[TM] NiSc(110) slab [Pm-3m, #221], film thickness 4.4 Å (remark: doubtful: it includes the strain energy of another functional's geometry): surface energy = 1.58 J/m²
[DFT (PBEsol)] ThCr2Si2-type Ir2GdSi2, zinc replacing silicon, 1 of 10 replaced (remark: not the ground state): substitution energy = 1.49 eV
[PBEsol+U] AgV2O6(110) slab [P-1, #2], film thickness 9.9 Å: net moment = 0.11 μB per atom
[r2SCAN meta-GGA] Ga5Ni [I4/mcm, #140], copper replacing nickel, 1 of 4 replaced: substitution energy = 1.01 eV
[DFT-LDA] Zn4InGaMg2 [P-1] (remark: doubtful: it includes the strain energy of another functional's geometry): energy of mixing from Zn2GaMg and Zn2InMg in the C2/m structure = 7.926 meV/atom
[DFT (PBEsol)] RuPt3 [P4/mmm], (110) surface, 7.7 Å film (remark: doubtful): density of states within about 0.2 eV of the Fermi level = 1.418 states/eV per atom
[PET-OMAD-S (machine-learned potential)] AlAg3 [C2/m, #12]: energy of formation = -0.09 eV per atom
[optB88-vdW] Pt3MnO8 [R-3m, #166] (remark: not the ground state): net moment = 0.25 μB per atom